First-principles data

compound & space group & case & method & molecular-field Néel point (HSE06 fit to ordered spin states) [K] & paramagnetic Curie temperature θp by energy-mapping analysis with HSE06 [K] & HSE06 spin-wave bandwidth from exchange constants fitted to magnetic orderings [meV] & spin-wave velocity (HSE06, total-energy mapping) [km s⁻¹] \\
\hline
orthorhombic LaMoO₃ & Pnma & transition: Néel & HSE06 fit to orders & 557 & -580 & 96 & 36.7 \\